DFT results

DFT (r2SCAN) gives Y6Ru4ZnCd [P4/mmm] (-2.25% strain applied along the [001] axis) a density of states within about 0.4 eV of the Fermi level of 0.602 states/eV per atom and a uniaxial stress, positive in tension of -1.769 GPa.